tetragonal ScZr4NbAl2 (I4/mmm)
functional: r2SCAN meta-GGA
formation energy: -0.26 eV/atom

monoclinic K3Ac2Te4I (P21/m)
functional: r2SCAN+rVV10
formation energy: -1.65 eV/atom